Computed values

HSE06 ΔSCF on r2SCAN geometries run on monoclinic ZrO2, N-vacancy pair (NO–VO), charge -1, on the O site with 4 Zr at 2.15 to 2.27 Å, atom: Zr with 5 O at 2.08 to 2.25 Å and 1 N at 2.14 Å, 2.1 Å from the defect (remark: such values missed their lab check, which had only other elements) finished: core-level Zr 3d binding-energy shift (relative to the perfect crystal) = -1.48 eV